GGA-PBEsol predicts that the band of the Si-As stretch of AsH2 bonded to Si (mixed with the motion of the slab's own bonds; one mode per cell) at the reacting site after the step AsH3(g) → AsH2* + H* (at the two atoms of one dimer (bare Si and bare Ge)) on clean Si(001)-2×1 (2.4 nm² cell) (remark: the product may have lower forms) has a mean length of the stretching bonds of 2.385 Å.

r2SCAN+rVV10 gives the band of the Mo-Cl stretch of Cl bonded to Mo (one mode per cell) at the reacting site after the step O-MoCl4* + H2O + H2O → O-MoCl3(OH)* + HCl + H2O (earlier: MoCl5 binds at O-H and loses Cl as HCl) on α-cristobalite SiO<sub>2</sub>(101) with a single-silanol density of 4.9 nm⁻² (A<sub>cell</sub> = 1.6 nm²) (remark: the product may have lower forms) a mean length of the stretching bonds of 2.259 Å and a Cartesian force constant between the bond's two atoms (along the bond) of 14.2 eV/Å².